Computed values

Compound & Case & Functional & Remark & Result \\
\hline
reaction MoCp2* → Mo(cyclo[CCHCHCHCH])(Cp)* + H* on Mo(111) & - & RPBE//rev-vdW-DF2 & this method puts whole depositions too far uphill; an adsorbate's ring lies on the surface, and has nearly left its metal & Δ$_{r}$E for separately adsorbed species -0.38 eV \\
formation of SiIN(C(CH$_{3}$)(NCH(CH$_{3}$)$_{2}$))(CH(CH$_{3}$)$_{2}$)* and I* from SiI$_{2}$N(C(CH$_{3}$)(NCH(CH$_{3}$)$_{2}$))(CH(CH$_{3}$)$_{2}$)* on the CoSi$_{2}$(110) surface terminated by Co and Si atoms & - & optB88-vdW//rev-vdW-DF2 & not checked against measurements & Δ$_{r}$E for separately adsorbed species -0.18 eV \\
a-La$_{2}$Si$_{2}$O$_{7}$ & reaction Si-O + HCl → Si-Cl + H-O of one molecule with one Si-O bond, one site chosen for a low-lying TS, bond length 1.6 Å, attacked Si neighbors: 4 O, leaving O neighbors: 1 Si + 2 La, angles to the bond: 95°, 116° & PBE0-D3(BJ) on r2SCAN+rVV10 geometries & the same calculation in r2SCAN+rVV10 missed its lab check on reaction energies; a learned potential made the glass; other bonds change too; the search is unsure in glasses with a metal; the molecule falls apart with no barrier; the attacked bond doesn't fully break & reaction energy relative to the gas-phase molecule and the pristine glass (negative = exothermic) 0.23 eV \\
the reaction SiH2I2* → SiHI2* + H* on Ni/Si-terminated NiSi(111) precovered with 7.8 Ni per nm² & 1.16 nm² cell & r2SCAN+rVV10//rev-vdW-DF2 & not checked against measurements; the surface itself rearranges; an adsorbate has partly split; an adsorbed state may be short-lived; it may split as it lands & Δ$_{r}$E for separately adsorbed species 0.21 eV \\